formula & space group & method & result \\
\hline
SnAu$_{2}$Sc$_{3}$ & Cmmm, orthorhombic & r2SCAN meta-GGA & mean net atomic charge of Sc from Bader analysis 1.57 e; mean net atomic charge of Au from Bader analysis -1.73 e; mean net atomic charge of Sn from Bader analysis -1.25 e \\
PtLaSb & P6$_{3}$mc, hexagonal & r²SCAN+rVV10 & mean net atomic charge of La from Bader analysis 1.65 e; mean net atomic charge of Pt from Bader analysis -1.27 e; mean net atomic charge of Sb from Bader analysis -0.38 e \\
Rb$_{3}$OCl & Pnma, orthorhombic & r²SCAN+rVV10 & mean net atomic charge of Rb from Bader analysis 0.78 e; mean net atomic charge of O from Bader analysis -1.49 e; mean net atomic charge of Cl from Bader analysis -0.86 e \\
Mg$_{4}$Ba$_{3}$ & I4/mmm, tetragonal & r2SCAN meta-GGA & mean net atomic charge of Ba from Bader analysis 0.69 e; mean net atomic charge of Mg from Bader analysis -0.52 e \\
OsScSr$_{2}$O$_{6}$ double perovskite & - & r2SCAN meta-GGA & mean net atomic charge of Sr from Bader analysis 1.63 e; mean net atomic charge of Sc from Bader analysis 2.08 e; mean net atomic charge of Os from Bader analysis 2.34 e; mean net atomic charge of O from Bader analysis -1.28 e \\
AuNi$_{2}$La$_{5}$ & I4/mcm, tetragonal & r2SCAN meta-GGA & mean net atomic charge of La from Bader analysis 0.97 e; mean net atomic charge of Ni from Bader analysis -1.45 e; mean net atomic charge of Au from Bader analysis -1.94 e \\
GaPd$_{6}$Ge & P4/mmm, tetragonal & r2SCAN meta-GGA & mean net atomic charge of Pd from Bader analysis -0.20 e; mean net atomic charge of Ga from Bader analysis 0.69 e; mean net atomic charge of Ge from Bader analysis 0.49 e \\
tetragonal silver mercuric iodide & - & r²SCAN+rVV10 & mean net atomic charge of Ag from Bader analysis 0.33 e; mean net atomic charge of Hg from Bader analysis 0.44 e; mean net atomic charge of I from Bader analysis -0.27 e \\
V$_{2}$CoRb$_{2}$O$_{7}$ & P$\bar{4}$2$_{1}$m, tetragonal & r²SCAN+U & mean net atomic charge of Rb from Bader analysis 0.89 e; mean net atomic charge of Co from Bader analysis 1.43 e; mean net atomic charge of V from Bader analysis 2.26 e; mean net atomic charge of O from Bader analysis -1.10 e \\
Al$_{6}$VHf & P4/mmm, tetragonal & r2SCAN meta-GGA & mean net atomic charge of Hf from Bader analysis 0.66 e; mean net atomic charge of V from Bader analysis 0.06 e; mean net atomic charge of Al from Bader analysis -0.12 e \\
In2TaNb2S6 & R32 & r²SCAN+rVV10 & mean net atomic charge of In from Bader analysis 0.66 e; mean net atomic charge of Ta from Bader analysis 1.74 e; mean net atomic charge of Nb from Bader analysis 1.58 e; mean net atomic charge of S from Bader analysis -1.04 e \\
CoMgO$_{3}$ & P$\bar{1}$, triclinic & r²SCAN+U & mean net atomic charge of Mg from Bader analysis 1.76 e; mean net atomic charge of Co from Bader analysis 1.70 e; mean net atomic charge of O from Bader analysis -1.15 e \\
AuSbAs$_{2}$ & C2/m, monoclinic & r2SCAN meta-GGA & mean net atomic charge of Au from Bader analysis -0.42 e; mean net atomic charge of Sb from Bader analysis 0.49 e; mean net atomic charge of As from Bader analysis -0.04 e \\
Zn$_{2}$Rh$_{3}$Ge & Cmmm, orthorhombic & r2SCAN meta-GGA & mean net atomic charge of Rh from Bader analysis -0.51 e; mean net atomic charge of Zn from Bader analysis 0.50 e; mean net atomic charge of Ge from Bader analysis 0.52 e \\
PbCa$_{5}$Br$_{12}$ & C2/m, monoclinic & r²SCAN+rVV10 & mean net atomic charge of Ca from Bader analysis 1.56 e; mean net atomic charge of Pb from Bader analysis 1.19 e; mean net atomic charge of Br from Bader analysis -0.75 e \\
MgLa$_{4}$Ge$_{2}$ & Cc, monoclinic & r2SCAN meta-GGA & mean net atomic charge of La from Bader analysis 1.06 e; mean net atomic charge of Mg from Bader analysis -0.20 e; mean net atomic charge of Ge from Bader analysis -2.01 e \\
tetragonal cadmium diphosphide & - & r2SCAN meta-GGA & mean net atomic charge of Cd from Bader analysis 0.64 e; mean net atomic charge of P from Bader analysis -0.32 e \\
C$_{7}$H$_{5}$NO$_{5}$Sr & P$\bar{1}$, triclinic & r²SCAN+rVV10 & mean net atomic charge of Sr from Bader analysis 1.71 e; mean net atomic charge of C from Bader analysis 0.65 e; mean net atomic charge of O from Bader analysis -1.29 e; mean net atomic charge of N from Bader analysis -1.33 e; mean net atomic charge of H from Bader analysis 0.31 e \\
PtRhTa$_{2}$ & P4/mmm, tetragonal & r2SCAN meta-GGA & mean net atomic charge of Ta from Bader analysis 1.13 e; mean net atomic charge of Rh from Bader analysis -0.84 e; mean net atomic charge of Pt from Bader analysis -1.42 e \\
Ga$_{2}$Co$_{2}$La$_{2}$C & C2/m, monoclinic & r2SCAN meta-GGA & mean net atomic charge of La from Bader analysis 1.51 e; mean net atomic charge of Co from Bader analysis -0.31 e; mean net atomic charge of Ga from Bader analysis -0.56 e; mean net atomic charge of C from Bader analysis -1.28 e \\
Cs$_{3}$RbO$_{8}$ & I$\bar{4}$2m, tetragonal & r²SCAN+rVV10 & mean net atomic charge of Cs from Bader analysis 0.88 e; mean net atomic charge of Rb from Bader analysis 0.90 e; mean net atomic charge of O from Bader analysis -0.44 e \\
CaZrAs2 & R-3m & r2SCAN meta-GGA & mean net atomic charge of Ca from Bader analysis 1.41 e; mean net atomic charge of Zr from Bader analysis 1.84 e; mean net atomic charge of As from Bader analysis -1.63 e \\
Ru$_{2}$CaPN & Cmcm, orthorhombic & r2SCAN meta-GGA & mean net atomic charge of Ca from Bader analysis 1.42 e; mean net atomic charge of Ru from Bader analysis 0.17 e; mean net atomic charge of P from Bader analysis -0.49 e; mean net atomic charge of N from Bader analysis -1.28 e \\
Mg3Zn4 & P63/m & r2SCAN meta-GGA & mean net atomic charge of Mg from Bader analysis 1.49 e; mean net atomic charge of Zn from Bader analysis -1.12 e \\